| Compound | Space group | System | Functional | Result |
|---|---|---|---|---|
| rhombohedral FeBiS$_3$ | R3m, #160 | P = 2 GPa | PBEsol | atomic volume 19.0 Å^3/atom |
| Ca2CdZnO4 | Cm | - | MACE-MPA-0 (machine-learned potential) | atomic volume 15.8 Å^3/atom |
| tetragonal PdScC$_2$ | P4/nmm, #129 | cell parameters taken from ScAgC$_2$ | PBE | mean density of states in a window of roughly ±0.2 eV centred on E$_F$ 0.419 states/eV per atom |
| Na3OCl | Pm-3m | -2% biaxial strain in the (111) plane | TASK | m$_h$* (harmonic average over directions) 3.182 m_0 |